With PBEsol, we obtain for LaAu2ZnAl2 (space group P-3m1, no. 164) a lowest q = 0 optical phonon frequency ν_opt (minus sign if imaginary) of 49.42 1/cm, a basal-plane resistivity due to electron-phonon scattering at 300 K of 29.28 μΩ-cm, a ρ_c (phonon-limited, 300 K) of 83.91 μΩ-cm, an electron-phonon interaction constant lambda of 0.938 and an electron mean free path λ (300 K) of 4.162 nm.

Calculations on Cu2MgGeSSe3 (space group Cm, no. 8) (pressure: 2 GPa) with r2SCAN yield a lowest q = 0 optical phonon frequency ν_opt (minus sign if imaginary) of 60.24 1/cm.